Calculated properties

r2SCAN meta-GGA run on monoclinic PdPtSe₄ (#14) (remark: doubtful: the cell and its end members may not have kept one structure) finished: energy of mixing from PdSe2 and PtSe2 in the Pbca structure = 7.970 meV/atom